Computed values

cubic BaF2 (Fm-3m) / DFT-LDA / highest zone-centre mode frequency (LO/TO splitting included) 353 1/cm / ωLO(Γ) 353 1/cm; vs observed: zone-centre LO phonon 338 cm⁻¹
mullite-type PbAlO(BO3) / r2SCAN0 / bulk modulus 94 GPa